Within DFT-PBEsol, SrGeP2O8 (C2/m) is found to have a lowest optical phonon frequency at Γ (imaginary shown as negative) of 39.29 1/cm, an ε∞ (isotropic average) of 3.015 and a n∞ (orientational average) of 1.736.